| crystal | space group | case | theory | remark | E_f [eV] |
|---|---|---|---|---|---|
| Ni2Cu5Al | Pbam | neutral Al-on-Ni antisite, 32-atom cell, from the pure elements | r2SCAN | - | 0.1 |
| Ge4IrRh3Y2 | P-4m2, tetragonal | neutral Ir interstitial (Ir(i)), 30-atom cell, chemical potentials of the pure elements | HSE06 | doubtful: it includes the strain energy of another functional's geometry | 2.0 |
| Sr2Rh4GeSb3 | P-4m2 | neutral Rh-on-Sb antisite (4-fold site), 30-atom cell, from the pure elements | SCAN+rVV10 | doubtful: it includes the strain energy of another functional's geometry | 1.5 |
| AlGa3P3Sb | Amm2, orthorhombic | neutral Sb antisite on the Al site (Sb(Al)), 32-atom cell, chemical potentials of the pure elements | r²SCAN+D4 | - | 3.2 |
| Hf5N6Y | C2/m, monoclinic | neutral vacancy on the Hf sublattice (V(Hf)) (site 2 of 3), 36-atom cell, chemical potentials of the pure elements | PET-OMat-S (machine-learned potential) | - | 2.0 |
| BaPPd | P-6m2, hexagonal | neutral Ba antisite on the Pd site (Ba(Pd)), 24-atom cell, chemical potentials of the pure elements | r²SCAN+SOC | - | 2.0 |
| layered LiMoO2 | R-3m | neutral Li vacancy, 28-atom cell, from the pure elements | r²SCAN+SOC | doubtful: a reported test of magnetic order or of stability may not show what is said of it | 1.7 |
| In3Te4Y | R-3m, rhombohedral | neutral vacancy on the Y sublattice (V(Y)), 32-atom cell, chemical potentials of the pure elements | PBEsol | - | 3.4 |
| Cd3SeTe3Zn | Pm, monoclinic | neutral Se antisite on the Te site (Se(Te)) (next to 3 Cd and 1 Zn), 32-atom cell, chemical potentials of the pure elements | MACE-MPA-0 (machine-learned potential) | - | -0.2 |
| CdHgSe4Zn2 | P1, triclinic | neutral Cd antisite on the Hg site (Cd(Hg)), 32-atom cell, chemical potentials of the pure elements | MACE-MPA-0+D3(BJ) (machine-learned potential) | - | -0.8 |
| HgTe2Zn | P1, triclinic | neutral Zn interstitial (Zn(i)), 24-atom cell, chemical potentials of the pure elements | rVV10 | doubtful: it includes the strain energy of another functional's geometry | 0.4 |
| BiInMg | Pnma, orthorhombic | neutral In antisite on the Bi site (In(Bi)), 24-atom cell, chemical potentials of the pure elements | r2SCAN | - | 0.5 |